Calculated properties

formula	symmetry	case	functional	result
Hf3Ag3Sn2	P4mm	-	PET-OMat-S (machine-learned potential)	lowest optical phonon at the zone centre (negative if imaginary) 67.04 cm⁻¹
fluorite-type Al2Cu	-	at p = 10 GPa	PBE+D3	lowest optical phonon at the zone centre (negative if imaginary) 309.5 cm⁻¹
L21 Co2CrSi	-	-	PBE	lowest optical phonon at the zone centre (negative if imaginary) 240.0 cm⁻¹
HfNbCN	No. 123	+1.5% biaxial strain parallel to (001)	PBEsol	lowest optical phonon at the zone centre (negative if imaginary) 169.9 cm⁻¹
HfSn3S7Se	No. 6	-	optB88-vdW	lowest optical phonon at the zone centre (negative if imaginary) 14.51 cm⁻¹
RhCoAl2 intermetallic	No. 123	-0.75% axial strain in the [100] direction	RPBE	lowest optical phonon at the zone centre (negative if imaginary) 162.8 cm⁻¹
ordered Al0.5Ga0.5N	No. 160	-	PBE	lowest optical phonon at the zone centre (negative if imaginary) 177.6 cm⁻¹
Ga2AsBi	P-4m2	-1.5% biaxial strain in the (110) plane	AM05	lowest optical phonon at the zone centre (negative if imaginary) 43.21 cm⁻¹
ordered Sn0.25Si0.75C	No. 215	at p = 4 GPa	PBEsol	lowest optical phonon at the zone centre (negative if imaginary) 217.6 cm⁻¹; mean electronic relative permittivity 7.962; long-wavelength refractive index (mean over directions) 2.822; birefringence (extraordinary less ordinary index) 0.000
ordered In0.5Ga0.5As	No. 156	-1% biaxial strain parallel to (10-10)	PBE	lowest optical phonon at the zone centre (negative if imaginary) 44.10 cm⁻¹
In2Ga3NAs4	No. 160	-	PET-OMAD-S (machine-learned potential)	lowest optical phonon at the zone centre (negative if imaginary) 29.18 cm⁻¹
calcium bismuth arsenide Ca4BiAs	No. 107	at p = 0.5 GPa	PBE	lowest optical phonon at the zone centre (negative if imaginary) 67.82 cm⁻¹